Computed values

Within r2SCAN, Sr2Zn4Ge3Si (P-4m2) is found to have a wavelength (dip in reflectance) of 710 nm and a reflectance (dip in reflectance) of 41 %.
Within r2SCAN, CuHf2NaSe5 (Cmcm) is found to have a quadrupole coupling size (Cu) of 4.53 MHz, a highest NQR line (Cu) of 2.27 MHz, a field gradient Vzz (Hf) of 5.30 ×10²¹ V/m², a field gradient's asymmetry (Hf) of 0.73, a quadrupole coupling size (Hf) of 432 MHz and a highest NQR line (Hf) of 87.2 MHz.
Within r2SCAN, Ra3Ca2Si2N6 (C2/c) is found to have a mean Bader charge (Ra) of 1.42 e, a mean Bader charge (Ca) of 1.46 e, a mean Bader charge (Si) of 3.07 e and a mean Bader charge (N) of -2.22 e.
Within r2SCAN+rVV10 shifted to the HSE06 gap, CaCl6Sn (C2/m) is found to have a refractive index at 589 nm (along b) of 1.82, a refractive index at 589 nm (at 31° from c) of 1.83 and a refractive index at 589 nm (at 47° from a) of 1.83.
Within r2SCAN+U, FeO6SnSr2 (P4/mmm) is found to have a field gradient Vzz (Sr) of 1.58 ×10²¹ V/m², a field gradient's asymmetry (Sr) of 0.98, a quadrupole coupling size (Sr) of 11.7 MHz, a highest NQR line (Sr) of 1.79 MHz, a field gradient Vzz (Fe) of 4.06 ×10²¹ V/m² and a field gradient's asymmetry (Fe) of 0.00.
Cs2PtBr2F4 (I4/mmm) was studied in r2SCAN+rVV10 shifted to the HSE06 gap, where its refractive index at long wavelengths equals 1.90, its electronic permittivity equals 3.60, its refractive index at 589 nm equals 2.00, its birefringence at long wavelengths equals 0.489, its birefringence at 589 nm equals 0.664 and its onset of direct absorption at 1 per μm equals 3.61 eV.
AlMn3Ti2 (P4/mmm) was studied in r2SCAN, where its states at the Fermi level per eV per atom of its element (Ti 3d) equals 0.86, its states at the Fermi level per eV per atom of its element (Mn 3d) equals 0.65 and its states at the Fermi level per eV per atom of its element (Al 3p) equals 0.31.
BaCu2Ni3 (P6/mmm) was studied in r2SCAN + SOC, where its orbital moments (spins along c, Ni) equals 0.028 μB and its orbital moments (spins along a, Ni) equals 0.027 μB.